Computed values

According to LDA, the (11-20) surface of In2Ga3As4Sb [R3m] (8.4 Å film) has an electron affinity of 4.04 eV.
At the rSCAN level, a sheet of MoSeTe [P6₃mc, No. 186] (3 layers) (remark: doubtful) shows an electron affinity of 5.59 eV.
At the PBE+D4 level, fluorite-type strontium fluoride (111) (6.7 Å film) shows an electron affinity of 1.33 eV.
According to GGA-PBEsol, the (100) surface of Si3GeSn2 [Imm2] (4.1 Å film, hydrogen-capped) has an electron affinity of 3.47 eV.